Relaxed structures from a DFT study of these cases:
- N on O's site with added H near the interface of amorphous SiO2 on amorphous InGaZnO4
- N on O's site near the interface of amorphous SiO2 on amorphous InGaZnO4

They can include metastable forms and reference structures, such as a clean host or a free molecule. Learned potentials proposed many of the starting structures, and made any amorphous part.

A periodic cell (Ga20HIn20NO149Si35Zn20, charge +6), relaxed in HSE06:
246
Lattice="11 0 0 0 11 0 0 0 26.3236" pbc="T T T"
O 7.657 9.71 0.038
O 9.906 0.275 0.112
N 5.109 7.638 0.258
O 7.227 1.606 0.417
Zn 0.499 5.761 0.425
O 1.261 7.599 0.441
O 3.853 7.466 0.514
Ga 6.415 0.03 0.656
O 2.55 2.595 0.769
O 2.657 10.603 0.856
O 8.616 5.936 1.112
O 5.819 7.478 1.2
O 9.904 8.844 1.165
H 2.75 9.823 1.447
Zn 9.42 1.392 1.518
In 7.252 4.425 1.853
O 0.804 4.817 2.02
Ga 0.604 8.655 2.134
In 1.959 1.175 2.23
Zn 2.655 4.103 2.158
O 8.827 3.192 2.321
In 8.689 7.532 2.276
O 5.897 10.699 2.337
O 3.944 5.397 2.646
O 0.154 2.04 2.77
Ga 10.521 3.773 2.848
O 2.412 8.568 2.82
O 5.908 3.147 2.984
O 0.71 10.407 2.964
Zn 4.678 9.446 3.099
O 8.81 0.592 3.162
O 10.598 7.56 3.322
O 2.954 2.611 3.506
O 6.792 5.685 3.484
O 3.485 10.976 3.46
Zn 3.302 6.967 3.566
O 7.84 8.621 3.74
Zn 7.382 10.456 3.683
Ga 5.211 4.721 3.783
In 4.909 1.498 3.884
Zn 7.856 2.278 3.957
Ga 2.083 9.985 4.201
O 10.115 4.71 4.349
In 10.471 0.679 4.408
O 4.826 8.098 4.397
Zn 0.423 6.053 4.473
O 6.643 0.846 4.785
Zn 6.565 7.3 4.883
O 2.196 6.304 5.01
In 9.532 8.332 5.101
O 1.477 0.737 5.26
Ga 2.478 2.306 5.306
O 4.593 4.739 5.502
O 9.437 2.068 5.594
O 7.042 3.401 5.657
In 8.513 4.819 5.667
O 8.268 6.842 5.666
O 10.518 9.98 5.68
O 2.407 9.183 5.81
O 4.185 1.849 5.86
O 1.756 3.626 6.309
Ga 2.93 5.123 6.339
O 10.909 7.137 6.253
Zn 4.44 8.756 6.26
In 7.603 1.407 6.664
Ga 1.579 7.762 6.707
Ga 5.45 3.648 6.822
O 7.831 10.348 6.86
O 6.018 7.772 6.96
In 1.418 10.748 7.2
Zn 10.386 2.576 7.268
O 2.713 6.569 7.496
Zn 9.665 10.105 7.533
Ga 4.393 0.9 7.612
O 9.18 5.061 7.632
O 4.47 10.09 7.601
O 5.89 1.974 7.793
Ga 9.883 6.769 7.804
Ga 7.191 8.923 7.807
O 3.795 4.029 7.88
O 10.69 0.638 8.037
O 2.594 1.247 8.012
O 6.323 4.867 7.997
O 8.61 2.5 8.231
O 9.002 8.341 8.181
O 1.23 8.941 8.229
Ga 2.264 3.044 8.386
Zn 5.708 6.665 8.591
O 0.466 3.355 8.721
Ga 7.805 4.075 8.812
O 0.21 6.332 9.021
In 2.236 6.824 9.538
Zn 9.537 1.249 9.58
O 4.206 7.573 9.565
O 6.653 8.94 9.557
O 4.72 0.629 9.741
Zn 4.775 4.117 9.713
Ga 10.674 4.705 9.688
In 4.598 9.541 9.774
O 7.84 0.371 9.93
Ga 6.349 1.404 9.982
O 6.574 3.251 10.133
O 3.042 2.929 10.157
O 8.88 4.737 10.219
Zn 0.879 9.451 10.165
O 6.293 6.184 10.529
O 3.507 5.458 10.607
O 10.303 10.425 10.746
In 8.284 9.46 10.807
O 2.707 10.037 10.8
In 2.962 1.048 10.972
O 1.395 7.855 11.196
O 0.541 4.865 11.325
Ga 7.906 5.904 11.338
O 9.674 2.214 11.41
Ga 4.743 6.705 11.379
Zn 2.381 4.151 11.503
O 8.977 7.364 11.624
O 6.206 1.494 11.95
Ga 10.629 0.727 12.102
O 1.244 1.588 12.08
In 7.808 2.821 12.089
O 4.727 8.476 12.08
In 0.169 6.783 12.47
Zn 10.751 3.688 12.623
O 7.476 4.735 12.708
O 7.529 9.538 12.736
In 2.709 8.84 12.847
O 3.718 1.096 12.929
O 4.526 5.74 13.075
Si 5.286 1.316 13.308
O 2.454 4.099 13.437
O 2.146 6.79 13.501
Zn 8.549 8.013 13.519
O 9.889 10.864 13.539
O 10.2 5.377 13.637
Ga 5.759 9.112 13.58
O 10.445 8.284 13.787
O 1.358 10.109 13.758
Si 3.094 5.546 13.913
Zn 7.892 0.117 14.024
In 2.04 1.986 14.043
O 8.322 2.055 14.045
O 5.905 10.984 13.979
O 10.917 2.56 14.134
In 5.925 4.525 14.109
O 5.391 2.629 14.183
Si 10.879 9.762 14.281
O 6.79 7.71 14.392
O 4.068 9.08 14.551
Si 9.553 2.513 15.032
Si 9.857 5.422 15.235
O 3.605 5.449 15.433
O 8.804 6.641 15.514
O 9.215 3.987 15.6
Si 7.182 6.796 15.718
O 6.515 5.366 15.757
O 10.47 9.938 15.84
O 2.28 1.914 15.979
O 0.211 5.664 16.07
Si 4.035 9.529 16.134
O 9.805 1.486 16.232
O 7.952 10.728 16.305
O 5.385 10.369 16.372
O 2.757 10.398 16.565
Si 9.55 10.962 16.69
O 4.518 3.55 16.965
Si 3.75 4.956 16.983
O 6.723 7.558 17.046
O 4.158 8.228 17.063
Si 6.569 0.043 17.182
Si 2.513 0.894 17.183
O 6.326 1.628 17.352
O 2.251 4.857 17.576
Si 0.772 5.505 17.574
Si 5.302 7.386 17.829
O 4.655 5.921 17.91
Si 5.014 2.384 17.954
O 3.809 1.313 18.081
O 1.24 0.882 18.174
O 0.819 6.977 18.244
O 9.842 10.813 18.252
O 10.776 4.552 18.419
O 6.682 10.362 18.627
Si 10.919 0.728 19.065
O 5.722 7.932 19.294
O 10.17 2.138 19.351
O 5.418 3.019 19.4
O 2.784 8.226 19.561
Si 10.513 3.659 19.719
Si 1.403 7.387 19.678
Si 6.076 9.434 19.774
O 4.66 9.944 20.407
O 0.288 0.018 20.46
O 1.714 6.033 20.51
O 0.383 8.345 20.5
O 3.218 3.766 20.618
O 0.753 3.596 20.739
Si 4.811 3.779 20.667
O 9.366 4.384 20.654
O 5.201 5.351 20.792
Si 3.494 8.917 20.845
O 7.166 9.47 20.97
Si 1.94 4.576 21.13
Si 0.746 9.723 21.278
O 2.33 9.715 21.649
O 4.068 7.687 21.761
O 6.482 0.786 22.017
Si 5.04 6.433 21.958
O 5.289 3.091 22.066
O 7.92 2.924 22.21
Si 9.054 4.023 22.171
O 6.555 6.973 22.168
Si 6.91 10.283 22.327
Si 6.528 2.254 22.616
O 9.102 7.851 22.631
O 2.051 4.813 22.748
O 10.933 9.76 22.686
Si 7.905 6.853 22.955
O 10.315 3.544 23.072
O 8.486 5.324 23.078
O 8.303 10.275 23.203
Si 9.567 9.265 23.305
O 5.777 9.598 23.254
O 4.519 5.689 23.353
Si 3.103 5.129 23.9
O 6.548 2.208 24.259
O 7.498 7.1 24.564
Si 10.488 3.379 24.651
O 3.196 3.794 24.85
O 2.491 6.363 24.856
In 6.359 8.822 24.934
O 9.772 9.033 24.907
O 2.97 1.009 25.049
O 0.825 2.605 25.076
O 2.849 9.143 25.087
O 9.077 2.746 25.207
O 10.482 4.893 25.36
In 8.495 5.523 25.428
Si 2.405 2.512 25.473
Si 7.469 2.607 25.5
Si 2.508 7.696 25.733
Si 3.392 10.588 25.675
O 5.001 10.395 25.908
O 7.08 4.116 26.065
Si 9.368 9.81 26.265

A periodic cell (Ga20HIn20NO149Si35Zn20, charge +6), relaxed in HSE06:
246
Lattice="11 0 0 0 11 0 0 0 26.3236" pbc="T T T"
O 9.949 0.31 0.022
O 7.729 9.722 0.065
N 5.19 7.582 0.229
O 7.28 1.613 0.423
Zn 0.57 5.784 0.501
O 3.947 7.46 0.548
O 1.352 7.626 0.508
Ga 6.443 0.058 0.68
O 2.615 2.654 0.784
O 2.904 10.649 0.946
O 5.957 7.237 1.069
O 10.037 8.898 1.138
O 8.662 5.953 1.17
Zn 9.54 1.364 1.516
In 7.318 4.432 1.947
O 0.855 4.819 2.078
Ga 0.785 8.678 2.146
In 2.08 1.101 2.189
Zn 2.717 4.096 2.204
In 8.844 7.606 2.238
O 8.889 3.161 2.32
O 5.857 10.62 2.301
O 0.23 2.006 2.741
O 4.025 5.383 2.698
Zn 4.394 9.431 2.84
Ga 10.579 3.737 2.883
O 5.958 3.115 3.002
O 2.489 8.511 2.981
O 0.775 10.39 2.991
O 8.846 0.512 3.102
O 10.698 7.584 3.305
O 3 2.594 3.522
O 3.504 -0.001 3.603
Zn 7.345 10.415 3.619
O 6.878 5.587 3.664
Zn 3.402 6.925 3.691
O 7.914 8.61 3.697
Ga 5.247 4.656 3.849
In 4.942 1.474 3.924
Zn 7.937 2.208 3.94
O 10.091 4.725 4.336
O 4.89 8.182 4.327
Ga 2.106 9.99 4.28
In 10.505 0.642 4.375
Zn 0.442 6.039 4.464
O 6.696 0.824 4.756
Zn 6.589 7.372 4.84
O 2.203 6.263 5.053
In 9.585 8.337 5.076
O 1.481 0.722 5.302
Ga 2.497 2.277 5.306
O 9.436 2.034 5.529
O 4.569 4.707 5.536
In 8.403 4.888 5.572
O 7.019 3.371 5.71
O 8.271 6.927 5.715
O 10.542 9.98 5.697
O 4.216 1.87 5.908
O 2.422 9.162 5.875
Zn 4.483 8.817 6.176
O 1.725 3.572 6.309
O 10.916 7.131 6.252
Ga 2.901 5.069 6.375
In 7.606 1.397 6.652
Ga 1.592 7.726 6.733
Ga 5.416 3.595 6.836
O 5.993 7.765 6.95
O 7.823 10.339 6.862
Zn 10.381 2.598 7.206
In 1.398 10.723 7.225
O 2.679 6.504 7.539
Zn 9.649 10.098 7.532
Ga 4.384 0.88 7.639
O 9.109 5.064 7.562
O 4.502 10.08 7.592
O 5.904 1.925 7.844
Ga 9.841 6.758 7.771
Ga 7.181 8.901 7.788
O 3.761 3.977 7.893
O 10.672 0.642 8.023
O 2.585 1.208 8.05
O 6.251 4.842 8.026
O 8.615 2.504 8.197
O 8.991 8.341 8.218
O 1.228 8.913 8.255
Ga 2.236 3.002 8.411
Zn 5.653 6.661 8.56
O 0.439 3.341 8.716
Ga 7.8 4.086 8.755
O 0.165 6.321 9.003
Zn 9.534 1.276 9.546
O 6.639 8.948 9.54
In 2.2 6.807 9.552
O 4.176 7.562 9.571
Zn 4.777 4.131 9.698
Ga 10.661 4.698 9.682
O 4.705 0.607 9.759
In 4.588 9.525 9.758
Ga 6.334 1.407 9.927
O 7.843 0.4 9.95
O 6.588 3.249 10.121
O 3.027 2.914 10.173
O 8.863 4.735 10.185
Zn 0.863 9.442 10.157
O 6.275 6.186 10.517
O 3.495 5.448 10.614
O 10.295 10.417 10.734
In 8.284 9.457 10.753
O 2.693 10.022 10.816
In 2.96 1.033 10.981
O 1.363 7.849 11.192
O 0.525 4.867 11.321
Ga 7.893 5.904 11.304
O 9.682 2.226 11.389
Ga 4.727 6.702 11.37
Zn 2.366 4.143 11.501
O 8.97 7.355 11.611
O 6.167 1.52 11.941
In 7.793 2.824 12.008
Ga 10.619 0.724 12.071
O 1.233 1.579 12.078
O 4.713 8.471 12.073
In 0.138 6.783 12.462
Zn 10.72 3.689 12.605
O 7.484 4.731 12.683
O 7.507 9.548 12.68
In 2.686 8.843 12.816
O 3.699 1.094 12.946
O 4.52 5.742 13.083
Si 5.27 1.328 13.305
O 2.444 4.105 13.435
O 2.129 6.795 13.475
Zn 8.522 8.034 13.477
Ga 5.743 9.13 13.547
O 9.877 10.873 13.519
O 10.184 5.381 13.642
O 10.411 8.285 13.784
O 1.339 10.096 13.762
Zn 7.881 0.137 13.911
Si 3.076 5.557 13.899
In 2.02 2.003 14.028
O 8.302 2.069 13.997
O 5.902 10.991 13.968
O 10.899 2.581 14.129
In 5.94 4.505 14.069
O 5.36 2.625 14.211
Si 10.855 9.763 14.267
O 6.785 7.754 14.386
O 4.045 9.107 14.526
Si 9.521 2.523 14.999
Si 9.82 5.421 15.23
O 3.525 5.499 15.44
O 8.769 6.635 15.527
O 9.167 3.988 15.586
O 6.442 5.404 15.722
Si 7.149 6.814 15.697
O 10.433 9.946 15.825
O 2.239 1.942 15.97
O 0.167 5.653 16.087
Si 3.994 9.557 16.098
O 9.767 1.5 16.209
O 7.911 10.747 16.287
O 5.332 10.409 16.367
O 2.716 10.419 16.549
Si 9.508 10.976 16.655
O 4.484 3.58 16.934
Si 3.703 4.977 16.963
O 6.684 7.569 17.036
O 4.113 8.259 17.037
Si 6.535 0.09 17.134
Si 2.476 0.916 17.161
O 6.292 1.673 17.329
O 2.218 4.833 17.591
Si 0.738 5.476 17.577
Si 5.252 7.406 17.787
Si 4.969 2.414 17.92
O 4.599 5.948 17.898
O 3.773 1.337 18.064
O 1.211 0.898 18.166
O 9.796 10.832 18.223
O 0.799 6.939 18.277
O 10.741 4.536 18.438
O 6.644 10.429 18.601
Si 10.884 0.724 19.036
O 5.65 7.985 19.26
O 10.153 2.128 19.389
O 5.349 3.057 19.375
O 2.775 8.2 19.57
Si 10.501 3.65 19.741
Si 1.404 7.33 19.699
Si 6.012 9.487 19.701
O 4.612 10.014 20.383
O 0.247 10.962 20.407
O 1.816 6 20.522
O 0.38 8.27 20.54
O 0.756 3.604 20.748
Si 4.81 3.805 20.672
O 9.362 4.367 20.698
O 5.059 5.422 20.707
O 3.229 3.672 20.846
Si 3.442 8.979 20.8
O 7.103 9.503 20.919
Si 1.94 4.553 21.209
Si 0.68 9.693 21.259
O 2.272 9.717 21.639
O 4.184 7.861 21.809
Si 5.013 6.447 21.919
O 5.511 3.218 22.019
O 6.55 6.928 22.132
O 6.394 0.765 22.19
O 8.096 2.725 22.239
Si 9.096 3.963 22.215
Si 6.87 10.266 22.282
O 9.093 7.746 22.633
O 10.797 9.769 22.625
Si 6.619 2.282 22.665
H 5.052 8.846 22.677
O 1.975 4.886 22.814
Si 7.876 6.764 22.964
O 10.384 3.602 23.119
O 8.403 5.224 23.102
O 5.693 9.441 23.173
O 4.466 5.736 23.294
Si 9.517 9.165 23.317
O 8.13 10.071 23.3
Si 3.074 5.188 23.933
O 6.599 2.326 24.292
O 7.463 7.08 24.555
Si 10.548 3.445 24.705
O 3.231 3.849 24.848
O 2.547 6.445 24.891
O 9.779 8.991 24.902
O 3.056 1.067 25.04
In 6.426 8.858 25.009
O 0.877 2.662 25.116
O 2.942 9.197 25.128
O 9.118 2.834 25.245
O 10.533 4.97 25.395
Si 2.471 2.546 25.5
In 8.526 5.55 25.502
Si 7.516 2.665 25.561
Si 2.59 7.772 25.797
O 5.135 10.453 25.78
Si 3.459 10.664 25.783
O 7.111 4.155 26.148
Si 9.443 9.83 26.258

A periodic cell (Ga20HIn20NO149Si35Zn20, charge +6), relaxed in HSE06:
246
Lattice="11 0 0 0 11 0 0 0 26.3236" pbc="T T T"
O 9.796 0.306 0.011
N 5.156 7.549 0.108
O 7.164 1.53 0.333
Zn 0.596 5.753 0.426
O 3.914 7.547 0.44
O 1.309 7.621 0.499
Ga 6.407 10.926 0.527
O 2.517 2.648 0.769
O 2.721 10.662 0.89
O 5.904 7.18 0.953
O 9.951 8.875 1.089
O 8.62 5.825 1.281
Zn 9.486 1.309 1.544
In 7.195 4.363 1.991
O 0.76 4.789 2.022
Ga 0.733 8.675 2.131
O 5.848 10.377 2.115
In 2.002 1.109 2.195
Zn 2.623 4.087 2.202
In 8.817 7.559 2.22
O 8.781 3.095 2.34
O 0.143 1.994 2.739
O 3.91 5.397 2.69
Zn 4.368 9.367 2.826
Ga 10.479 3.729 2.851
O 5.782 3.117 2.981
O 2.45 8.511 2.96
O 0.733 10.379 2.992
O 8.81 0.441 3.12
O 10.659 7.583 3.295
O 2.896 2.592 3.537
Zn 7.259 10.371 3.524
O 3.493 10.986 3.537
O 6.766 5.558 3.686
Zn 3.313 6.926 3.715
O 7.865 8.569 3.668
Ga 5.121 4.663 3.847
In 4.859 1.498 3.969
Zn 7.927 2.14 3.97
O 10.01 4.713 4.313
O 4.827 8.154 4.349
Ga 2.094 9.985 4.263
In 10.465 0.601 4.389
Zn 0.362 6.021 4.484
O 6.626 0.777 4.697
Zn 6.538 7.351 4.818
O 2.128 6.235 5.067
In 9.52 8.33 5.069
O 1.453 0.693 5.296
Ga 2.417 2.278 5.326
O 9.389 1.996 5.532
O 4.488 4.673 5.548
In 8.325 4.87 5.57
O 6.963 3.325 5.692
O 8.215 6.908 5.697
O 10.505 9.948 5.707
O 4.136 1.858 5.93
O 2.385 9.146 5.863
Zn 4.444 8.788 6.204
O 1.636 3.56 6.331
O 10.865 7.122 6.251
Ga 2.833 5.048 6.401
In 7.559 1.366 6.654
Ga 1.544 7.716 6.733
Ga 5.362 3.567 6.839
O 7.787 10.314 6.851
O 5.961 7.747 6.969
Zn 10.347 2.586 7.209
In 1.371 10.701 7.23
O 9.055 5.05 7.55
O 2.654 6.509 7.538
Zn 9.614 10.082 7.539
O 4.454 10.06 7.613
Ga 4.347 0.861 7.676
O 5.863 1.911 7.829
Ga 9.809 6.731 7.778
Ga 7.153 8.883 7.8
O 3.7 3.957 7.903
O 10.642 0.629 8.01
O 6.206 4.801 8.037
O 2.548 1.182 8.082
O 8.585 2.484 8.192
O 8.963 8.32 8.22
O 1.202 8.898 8.263
Ga 2.199 2.971 8.458
Zn 5.637 6.635 8.567
O 0.402 3.302 8.752
Ga 7.774 4.061 8.765
O 0.151 6.29 8.994
Zn 9.538 1.272 9.555
In 2.194 6.781 9.558
O 4.169 7.547 9.59
O 6.627 8.944 9.556
Zn 4.767 4.099 9.703
Ga 10.654 4.681 9.709
O 4.709 0.598 9.773
In 4.582 9.51 9.779
O 7.857 0.364 9.915
Ga 6.35 1.374 9.968
O 6.578 3.219 10.14
O 3.023 2.891 10.2
O 8.853 4.72 10.185
Zn 0.876 9.42 10.184
O 6.285 6.18 10.509
O 3.504 5.428 10.616
O 10.309 10.409 10.749
In 8.289 9.441 10.762
O 2.705 10.002 10.848
In 2.972 1.013 11.015
O 1.384 7.821 11.204
O 0.542 4.849 11.332
Ga 7.9 5.901 11.307
O 9.682 2.208 11.412
Ga 4.739 6.695 11.369
Zn 2.387 4.135 11.53
O 8.975 7.357 11.606
O 6.23 1.45 11.957
Ga 10.632 0.708 12.09
O 1.25 1.561 12.109
In 7.8 2.821 12.061
O 4.743 8.463 12.103
In 0.177 6.765 12.488
Zn 10.737 3.663 12.618
O 7.491 4.736 12.69
O 7.537 9.554 12.703
In 2.736 8.833 12.869
O 3.744 1.087 12.964
O 4.547 5.743 13.074
Si 5.317 1.311 13.324
O 2.478 4.107 13.462
O 2.166 6.795 13.514
Zn 8.562 8.032 13.478
O 10.184 5.363 13.628
Ga 5.792 9.122 13.58
O 9.917 10.86 13.552
O 10.449 8.277 13.789
O 1.384 10.08 13.798
Si 3.122 5.555 13.92
Zn 7.922 0.134 13.964
O 8.359 2.063 14.037
O 5.944 10.991 14.024
In 2.055 1.995 14.055
In 5.96 4.542 14.104
O 5.44 2.641 14.172
O 10.952 2.579 14.158
Si 10.896 9.748 14.296
O 6.847 7.741 14.41
O 4.121 9.108 14.58
Si 9.58 2.511 15.04
Si 9.881 5.412 15.232
O 3.651 5.49 15.439
O 9.242 3.982 15.623
O 8.848 6.632 15.556
Si 7.231 6.814 15.73
O 6.533 5.398 15.753
O 10.486 9.92 15.854
O 2.397 1.959 15.976
O 0.275 5.653 16.009
O 9.845 1.478 16.234
Si 4.099 9.558 16.159
O 7.992 10.734 16.394
O 5.44 10.396 16.457
O 2.832 10.44 16.598
Si 9.594 10.959 16.714
O 4.586 3.589 16.949
Si 3.814 4.992 16.98
O 6.774 7.574 17.065
O 4.202 8.245 17.079
Si 2.604 0.947 17.187
Si 6.626 0.076 17.26
O 6.391 1.666 17.432
Si 0.833 5.54 17.514
O 2.315 4.906 17.576
Si 5.352 7.409 17.837
O 4.715 5.939 17.937
Si 5.076 2.455 17.978
O 1.314 0.939 18.149
O 3.871 1.387 18.124
O 0.846 7.026 18.16
O 9.938 10.823 18.272
O 10.845 4.591 18.367
O 6.737 10.418 18.73
Si 0.003 0.783 19.04
O 10.238 2.183 19.293
O 5.755 7.963 19.308
O 5.453 3.176 19.399
Si 1.338 7.465 19.616
O 2.804 8.159 19.57
Si 10.642 3.682 19.661
Si 6.056 9.466 19.808
O 0.346 8.532 20.321
O 4.613 9.97 20.371
O 0.404 0.169 20.473
O 0.936 3.6 20.63
O 3.376 4.295 20.597
O 9.499 4.378 20.607
O 1.445 6.164 20.57
Si 4.937 3.986 20.672
Si 3.498 8.897 20.825
O 5.603 5.46 20.964
Si 1.936 4.744 21.114
O 7.03 9.428 21.108
Si 0.776 9.81 21.217
O 2.339 9.677 21.639
O 4.159 7.724 21.771
O 6.423 0.821 22.034
O 7.915 2.897 22.048
O 5.259 3.142 22.031
Si 9.08 3.971 22.077
Si 5.126 6.497 22.091
Si 6.912 10.359 22.396
Si 6.516 2.321 22.563
O 9.149 7.867 22.572
O 10.955 9.81 22.611
O 1.987 4.903 22.744
O 6.529 7.157 22.673
O 8.482 5.265 22.916
O 10.294 3.473 23.037
Si 8.068 6.796 23.018
Si 9.616 9.291 23.245
O 8.35 10.303 23.158
O 4.47 5.714 23.389
O 5.834 9.838 23.54
Si 3.024 5.204 23.914
O 6.559 2.325 24.199
Si 10.473 3.421 24.623
H 5.237 10.546 24.628
O 7.898 6.984 24.679
O 2.455 6.468 24.849
In 6.521 8.471 24.799
O 9.848 9.061 24.833
O 3.083 3.88 24.863
O 2.853 1.098 24.959
O 0.746 2.609 25.109
O 2.76 9.241 25.062
O 9 2.947 25.236
O 10.558 4.949 25.299
Si 2.334 2.568 25.487
Si 7.39 2.635 25.524
In 8.556 5.335 25.64
O 4.913 10.633 25.626
Si 2.494 7.803 25.735
Si 3.2 10.712 25.716
O 6.964 4.095 26.181
O 7.647 9.619 26.204
Si 9.371 9.802 26.186

A periodic cell (Ga20HIn20NO149Si35Zn20, charge +6), relaxed in HSE06:
246
Lattice="11 0 0 0 11 0 0 0 26.3236" pbc="T T T"
O 9.764 0.338 0.03
O 7.549 9.711 0.026
O 7.119 1.608 0.39
Zn 0.52 5.714 0.439
O 3.89 7.309 0.377
O 5.883 6.663 0.491
O 1.262 7.59 0.483
Ga 6.308 0.048 0.708
O 2.478 2.599 0.756
O 2.454 10.568 0.839
O 8.644 5.884 1.097
O 9.893 8.874 1.07
Zn 9.438 1.371 1.551
In 7.207 4.403 1.851
O 0.771 4.787 2.04
Ga 0.733 8.673 2.098
In 1.946 1.064 2.174
Zn 2.619 4.04 2.175
In 8.791 7.519 2.219
O 8.794 3.172 2.303
O 5.787 10.619 2.357
O 0.121 1.977 2.739
O 3.892 5.34 2.691
Ga 10.496 3.719 2.855
Zn 4.365 9.38 2.903
O 5.887 3.077 2.989
O 2.437 8.485 2.954
O 0.659 10.338 3.015
O 8.745 0.55 3.144
O 10.655 7.548 3.254
O 6.715 5.648 3.443
O 2.902 2.554 3.499
O 3.399 10.967 3.514
Zn 3.331 6.898 3.675
O 7.877 8.587 3.658
Zn 7.298 10.394 3.667
Ga 5.173 4.642 3.794
In 4.86 1.42 3.901
Zn 7.79 2.239 3.935
O 10.109 4.684 4.344
O 4.843 8.128 4.345
Ga 2.024 9.963 4.269
In 10.419 0.624 4.402
Zn 0.43 6.027 4.419
O 6.615 0.804 4.79
Zn 6.556 7.294 4.767
O 2.168 6.259 5.077
In 9.539 8.276 5.059
O 1.413 0.689 5.308
Ga 2.429 2.249 5.292
O 4.556 4.68 5.515
O 9.422 2.04 5.581
O 8.232 6.813 5.586
O 7.029 3.389 5.652
In 8.512 4.799 5.668
O 10.477 9.93 5.673
O 4.131 1.789 5.865
O 2.401 9.147 5.862
Zn 4.481 8.779 6.203
O 1.716 3.553 6.329
O 10.891 7.105 6.255
Ga 2.897 5.047 6.382
In 7.593 1.394 6.657
Ga 1.585 7.692 6.71
Ga 5.444 3.628 6.832
O 7.812 10.344 6.885
O 6.011 7.756 6.961
In 1.424 10.696 7.246
Zn 10.4 2.534 7.25
O 2.687 6.495 7.539
Zn 9.65 10.079 7.513
Ga 4.384 0.882 7.603
O 9.139 5.072 7.637
O 4.48 10.073 7.597
O 5.877 1.962 7.781
Ga 9.887 6.76 7.825
Ga 7.179 8.903 7.804
O 3.771 3.972 7.889
O 10.683 0.604 8.038
O 6.29 4.84 8.027
O 2.592 1.19 8.075
O 8.615 2.49 8.22
O 8.989 8.322 8.191
O 1.229 8.881 8.258
Ga 2.249 2.988 8.419
Zn 5.693 6.655 8.582
O 0.451 3.314 8.742
Ga 7.806 4.062 8.81
O 0.197 6.304 9.046
Zn 9.548 1.244 9.572
In 2.235 6.803 9.56
O 4.208 7.558 9.585
O 6.656 8.947 9.562
Zn 4.781 4.1 9.706
Ga 10.681 4.673 9.71
O 4.735 0.61 9.764
In 4.599 9.528 9.759
O 7.86 0.38 9.977
Ga 6.356 1.387 10.012
O 6.587 3.232 10.137
O 3.047 2.908 10.183
O 8.885 4.703 10.235
Zn 0.891 9.425 10.18
O 6.313 6.187 10.532
O 3.53 5.44 10.622
In 8.298 9.446 10.796
O 2.72 10.017 10.823
O 10.319 10.401 10.758
In 2.983 1.027 10.995
O 1.408 7.836 11.217
O 0.566 4.846 11.338
Ga 7.92 5.894 11.34
O 9.709 2.201 11.417
Ga 4.761 6.694 11.386
Zn 2.41 4.14 11.528
O 8.999 7.347 11.63
O 6.216 1.52 11.981
Ga 10.651 0.702 12.102
O 1.265 1.562 12.108
In 7.843 2.821 12.074
O 4.739 8.457 12.11
In 0.182 6.768 12.482
Zn 10.783 3.659 12.626
O 7.492 4.725 12.715
O 7.549 9.533 12.73
In 2.729 8.826 12.867
O 3.739 1.09 12.958
O 4.55 5.727 13.093
Si 5.306 1.315 13.339
O 2.482 4.091 13.464
O 2.166 6.781 13.516
Zn 8.568 8.015 13.513
O 10.216 5.356 13.639
Ga 5.779 9.107 13.588
O 9.919 10.857 13.557
O 10.461 8.273 13.805
O 1.385 10.087 13.8
Si 3.118 5.543 13.931
Zn 7.922 0.119 13.997
O 5.939 10.975 13.985
In 2.064 1.978 14.068
O 8.357 2.057 14.05
In 5.95 4.502 14.113
O 5.404 2.609 14.245
O 10.954 2.564 14.159
Si 10.899 9.749 14.305
O 6.818 7.716 14.403
O 4.096 9.089 14.586
Si 9.585 2.511 15.044
Si 9.881 5.415 15.235
O 3.617 5.475 15.459
O 8.826 6.627 15.518
O 9.247 3.982 15.623
Si 7.207 6.79 15.718
O 6.52 5.37 15.758
O 10.48 9.929 15.864
O 2.311 1.919 16.008
O 0.24 5.683 16.058
O 9.847 1.489 16.25
Si 4.072 9.557 16.161
O 7.977 10.761 16.33
O 5.396 10.443 16.384
O 2.788 10.408 16.62
Si 9.577 10.969 16.71
O 4.526 3.575 16.991
Si 3.771 4.986 17.004
O 6.772 7.551 17.057
O 4.227 8.273 17.112
Si 6.596 0.086 17.195
Si 2.549 0.913 17.219
O 6.358 1.667 17.415
O 2.272 4.917 17.607
Si 0.791 5.553 17.565
Si 5.358 7.393 17.847
O 4.687 5.939 17.938
Si 5.035 2.425 17.991
O 3.837 1.348 18.128
O 1.28 0.903 18.221
O 0.821 7.033 18.228
O 9.883 10.83 18.277
O 10.792 4.604 18.412
O 6.718 10.364 18.62
Si 10.941 0.773 19.082
O 10.173 2.181 19.328
O 5.8 7.915 19.321
O 5.427 3.102 19.428
O 2.821 8.177 19.589
Si 10.547 3.691 19.698
Si 1.369 7.459 19.67
Si 6.129 9.433 19.764
O 0.394 8.507 20.433
O 4.709 9.933 20.387
O 0.301 0.136 20.527
O 3.267 4.114 20.532
O 9.406 4.42 20.642
O 1.504 6.137 20.592
O 0.814 3.6 20.69
Si 4.834 3.884 20.686
Si 3.545 8.914 20.833
O 5.435 5.383 20.958
O 7.225 9.493 20.956
Si 1.899 4.681 21.117
Si 0.824 9.823 21.274
O 2.407 9.769 21.608
O 6.587 0.92 21.846
O 4.12 7.709 21.796
O 5.117 3.058 22.07
Si 9.032 4.097 22.147
Si 5.062 6.454 22.087
O 7.723 3.224 22.208
Si 7.065 10.448 22.233
O 9.103 8.04 22.525
Si 6.447 2.329 22.573
O 6.506 7.064 22.563
O 1.992 4.821 22.741
O 0.097 9.781 22.742
O 10.235 3.492 23.042
Si 8.02 6.975 22.956
O 8.524 10.572 22.967
O 8.609 5.469 23.062
Si 9.631 9.444 23.201
O 5.99 9.816 23.248
O 4.439 5.707 23.424
Si 3.002 5.14 23.926
O 6.513 2.169 24.204
Si 10.459 3.341 24.623
O 7.888 7.306 24.664
O 2.358 6.385 24.84
O 9.588 9.091 24.83
O 3.099 3.812 24.861
H 8.655 7.987 24.853
O 2.954 1.024 25.008
O 0.768 2.534 25.032
In 6.087 8.952 24.952
O 2.84 9.133 25.067
O 9.001 2.807 25.191
O 10.519 4.862 25.32
In 8.517 5.391 25.445
Si 2.352 2.486 25.468
Si 7.389 2.589 25.474
Si 2.467 7.716 25.732
Si 3.229 10.614 25.779
O 6.997 4.11 26.026
O 4.886 10.414 25.958
N 5.101 7.357 26.264
Si 9.255 9.864 26.266
